First-principles data

Within v2-sregTM, WNi5Al4 in P4/mmm (-1.5% biaxial strain in the (001) plane) is found to have a N(E) within ~0.2 eV of EF of 0.585 states/eV per atom.
Within TASK, InS (indium monosulfide) in Pnnm, #58 is found to have a median optical transition energy of 5.574 eV.
LaSH in P-6m2, #187 was studied in QSGW, where its computed Eg (direct) equals 3.954 eV.
Within r²SCAN, Co2Pd2Fe intermetallic in I4mm, #107 (remark: doubtful: it relaxed to a cell whose proportions differ from the given one's by over 8%) is found to have a shear sound speed (polycrystalline) of 2.306 km/s and a Debye temperature derived from elastic moduli of 330.2 K.